DFT (r2SCAN) run on Fe2Co5Ir [I4/mmm, #139], 193Ir Mössbauer spectrum finished: Ir isomer shift δ (vs. Ir metal) = 0.67 mm/s
DFT (r2SCAN) run on LaNi2GaP [P4/nmm] finished: real part of the dielectric function at 633 nm = -0.23, imaginary part of the dielectric constant at a wavelength of 633 nm = 12
DFT (r2SCAN) run on Cr2AsSe [P-6m2, #187] finished: Vzz(Cr) = -0.76 ×10²¹ V/m², asymmetry parameter η of the Cr EFG tensor = 0.00, absolute value of the nuclear quadrupole coupling constant of chromium = 2.76 MHz, highest ν_NQR(Cr) = 1.38 MHz, Vzz(As) = -1.06 ×10²¹ V/m², asymmetry parameter η of the As EFG tensor = 0.00
r2SCAN+U run on YAcPuO6 [P-31c, #163] finished: occupation n_4d per Y atom = 1.1, centre of gravity of the occupied Y 4d states with respect to the top of the valence band = -2.88 eV, occupation n_6d per Ac atom = 0.9, centre of gravity of the occupied Ac 6d states with respect to the top of the valence band = -3.00 eV, occupation n_5f per Ac atom = 0.4, centre of gravity of the occupied Ac 5f states with respect to the top of the valence band = -2.30 eV
hybrid DFT (HSE06) run on ZnMnTi2O6 [R3, #146] finished: calculated minimum direct band gap = 3.43 eV
DFT (r2SCAN) run on ordered V3In0.25Al0.75 [Pmmm, #47] finished: occupation n_3d per V atom = 4.0, DOS-weighted average of E − EF over occupied V 3d states = -1.43 eV, occupation n_5s per In atom = 1.2, DOS-weighted average of E − EF over occupied In 5s states = -6.71 eV, occupation n_5p per In atom = 2.8, DOS-weighted average of E − EF over occupied In 5p states = -2.73 eV
DFT (r2SCAN) run on K3Ag2Zr4F23 [P21/c, #14] finished: net magnetic moment μ = 0.06 μB/atom
DFT (r2SCAN) run on Sc3HfNi8 [R3m, #160] finished: real part of the dielectric function at 633 nm = -18, imaginary part of the dielectric constant at a wavelength of 633 nm = 21
DFT (r2SCAN) run on FeNi3 [I4/mmm] finished: real part of the dielectric function at 633 nm = -7.0, imaginary part of the dielectric constant at a wavelength of 633 nm = 34
DFT (r2SCAN) run on Hf2Ni9Ga [P4/mmm, #123] finished: logarithmic volume derivative of the magnetic moment = 1.62, bulk modulus −V(∂P/∂V) = 200 GPa
DFT (r2SCAN) run on FeRhPd6 [P4/mmm, #123] finished: real part of the dielectric function at 633 nm = -15, imaginary part of the dielectric constant at a wavelength of 633 nm = 28
DFT (r2SCAN) run on VNi5Pt6 [Cmmm, #65] finished: average Bader volume per V atom = 8.6 Å3, average Bader volume per Ni atom = 10.1 Å3, average Bader volume per Pt atom = 16.6 Å3
DFT (r2SCAN) run on Mg8Cu2Au [C2/m, #12] finished: hyperbolic bandwidth = 0.00 eV, mean interband ε″ (800–2500 nm) = 45
DFT (r2SCAN) run on Y4Fe4In [C2/m, #12] finished: shear modulus μ = 28.9 GPa, elastic modulus (E) = 75.3 GPa, Poisson's ratio (μ) = 0.30, density = 5.91 g cm⁻³, bulk modulus −V(∂P/∂V) = 63.2 GPa, elastic anisotropy index Aᵁ = 0.54
r2SCAN shifted to the HSE06 gap run on YHfSbO6 [P-31c, #163] finished: no(589 nm) = 1.96, index of refraction for c-polarized light (589 nm) = 1.87
r2SCAN+rVV10 run on LiTl3Se2 [C2/m] finished: formation enthalpy = -0.64 eV/atom